Simulation summary

| formula | space group | system | functional | remark | result |
|---|---|---|---|---|---|
| Sn2GeSi9 | P1 | - | r2SCAN | - | calculated largest energy gap near the Fermi level 0.403 eV; calculated highest occupied to lowest unoccupied eigenvalue gap 0.403 eV |
| orthorhombic C2HgIKN2 | Cmcm | - | HISS+SOC | - | calculated largest energy gap near the Fermi level 3.525 eV; calculated highest occupied to lowest unoccupied eigenvalue gap 3.525 eV |
| orthorhombic ordered In0.25Al0.75P0.5Sb0.5 | Cmm2 | selenium substitutional on antimony, on 1 of 8 sublattice sites | HSE06 | - | calculated largest energy gap near the Fermi level 0.798 eV; calculated highest occupied to lowest unoccupied eigenvalue gap 0.000 eV |
| orthorhombic Al3Ga3InSb7 | Imm2 | neutral interstitial gallium, 28-atom simulation cell | HSE06 | doubtful | calculated largest energy gap near the Fermi level 0.721 eV |